{"compound": "magnesium metasilicate", "space_group": "R32", "method": "r2SCAN+D3(BJ)-ATM", "formation energy [eV per atom]": -2.90, "experiment": "MgSiO3 (enstatite, Pbca): formation enthalpy = -1550 kJ/mol (298 K)"}
{"compound": "BaScAuTe3", "space_group": "Cmcm", "method": "MACE-MPA-0 (machine-learned potential)", "formation energy [eV per atom]": -1.15}
{"compound": "Hf4C3N", "space_group": "Cmmm", "method": "MACE-MPA-0 (machine-learned potential)", "formation energy [eV per atom]": -1.28}
{"compound": "Rb2MgH4", "space_group": "I4/mmm", "method": "r2SCAN-L", "formation energy [eV per atom]": -0.34}